First-principles data

## Mg₂Al₂Se₃Te₂ (space group P3̄m1)
r2SCAN+D3(BJ) results
volume: 25.8 Å³/atom

## SnPb₂SiO₈ (space group Cmmm)
r2SCAN results
remark: without LO-TO splitting
highest zone-center phonon: 744 cm-1

## YbRu2P2 (space group I4/mmm)
HSE06 results
density of states within about 0.2 eV of the Fermi level: 0.228 states/eV per atom

## Mg₂CdZnO₄ (space group R3̄m)
LDA results
formation energy: -2.43 eV/atom

## Y₂CBr₂ (space group R3̄m)
HSE06+D3(BJ) results
computed band gap: 1.57 eV

## BeZnSi₂P₄ (space group I4̄)
PET-OMat-S (machine-learned potential) results
volume: 18.0 Å³/atom

## YZnIn₂ (space group C2/m)
PBEsol results
volume: 21.7 Å³/atom

## HfGe3S2Se6 (space group Pm)
rVV10 results
formation energy: -0.40 eV/atom

## MgZnGa₄O₈ (space group F4̄3m)
DD-r2SCANH results
computed band gap: 5.87 eV
experimental value: Zn0.5Mg0.5Ga2O4 (alloy, spinel, Fd-3m): optical gap 4.75 eV (single crystal, optical absorption)

## NbRuNiAl (space group I4̄m2)
r2SCAN results
formation energy: -0.49 eV/atom

## diyttrium triselenide (Y₂Se₃) (space group C2/m)
SCAN0 results
computed smallest direct gap: 3.515 eV

## Ti₁₀CdIn (space group C2/m)
HSE12 results
density of states within about 0.4 eV of the Fermi level: 0.605 states/eV per atom

## SrBeSbH (space group P3m1), +3% [0001] uniaxial strain
SOGGA11 results
computed band gap: 1.42 eV

## SnSi₅ (space group Imm2), -4.5% [001] uniaxial strain
AK13 results
computed smallest direct gap: 1.271 eV

## Ag2ScBO4 (space group I-4), +3.6% shear strain between [100] and [001]
CAM-B3LYP results
computed smallest direct gap: 6.119 eV

## TiBC (space group P6₃/mmc)
PET-OMat-S (machine-learned potential) results
formation energy: -0.53 eV/atom

## Cu₂CdTiS₄ (space group I4̄2m)
PET-MAD-S 1.6 (machine-learned potential) results
shear modulus (Hill average): 18.46 GPa
Young's modulus (Hill average): 51.37 GPa
elastic constant C11: 93.83 GPa
elastic constant C12: 74.12 GPa
elastic constant C13: 69.89 GPa
elastic constant C33: 93.02 GPa

## Na2LaBiS4 (space group P2/m)
optB88-vdW results
formation energy: -1.55 eV/atom

## KRbLaYTe₂S₂ (space group P2/m)
PBEsol results
bulk modulus: 32 GPa

## PtNiSi (space group P3m1), +2.4% uniaxial strain along [1-100]
N12 results
remark: doubtful: it relaxed to a cell whose proportions differ from the given one's by over 8%
volume: 13.0 Å³/atom

## CuAl2Se3I (space group Cm)
HSE12s+SOC results
computed band gap: 2.53 eV

## Zr₂PbGeS₆Se₂ (space group Cm)
LDA results
hole mass (harmonic mean over directions): 0.453 m_e

## TiTa₄Mo (space group C2/m), -1.5% [100] uniaxial strain
r2SCAN results
lowest optical phonon at the zone centre (negative if imaginary): 105.0 cm⁻¹

## 2H-carborundum
HSE06 results
computed band gap: 3.16 eV
experimental value: band gap 3.2 eV (2H)

## ordered CdSe₀.₆Te₀.₄ (space group R3m)
MACE-MPA-0 (machine-learned potential) results
volume: 32.8 Å³/atom

## CaAsO2Cl (space group P21/m)
r2SCAN results
computed smallest direct gap: 4.561 eV

## LiRhF₄ (space group Cmmm), +2.4% [010] uniaxial strain
HSE06 results
mean transverse strain: -0.216 %

## AgCuIn (space group I4mm), -3% biaxial strain in the (100) plane
PET-MAD-S 1.6 (machine-learned potential) results
lowest optical phonon at the zone centre (negative if imaginary): 107.4 cm⁻¹

## ZrAuCuIn (space group F4̄3m)
PBEsol results
lowest optical phonon at the zone centre (negative if imaginary): 103.6 cm⁻¹
electron-phonon coupling constant λ: 0.495
electrons' mean free path at 300 K: 5.243 nm

## In₂Ga₂As₃Sb (space group P3m1)
LDA results
bulk modulus: 59 GPa

## Y₃AlN (space group Pm3̄m)
r2SCAN results
density of states within about 0.2 eV of the Fermi level: 0.398 states/eV per atom
Drude plasma energy (mean over directions): 3.219 eV
resistivity times mean free path, ρλ (mean over directions): 22.23 10⁻¹⁶ Ω m²

## RbLaHgBr₆ (space group P312), 1 GPa
HSE06 results
remark: without LO-TO splitting
highest zone-center phonon: 168 cm-1